Computed values

Formula  Symmetry  Case  Theory  Remark  Result
InGaTe2  I4/mcm  (101) surface, 13.0 Å film  LDA  -  work function 4.29 eV
tetragonal Hg2SiTe4  I-42m  (101)-oriented surface, film thickness 16.7 Å  r2SCAN+rVV10+SOC  -  computed smallest direct gap 1.214 eV
tetragonal GeIrNi2  P4/mmm  V_Ni^{×} center, simulation box of 32 atoms  r²SCAN  -  mean outward shift of the defect site's first shell of neighbours -0.028 Å; largest shift of a host atom 0.061 Å
trigonal As4TiZr3  P3m1  V_As^{×} center (site 2 of 4), relative to the pure elements, supercell of 32 atoms  optB86b-vdW  doubtful: it includes the strain energy of another functional's geometry  formation energy 3.97 eV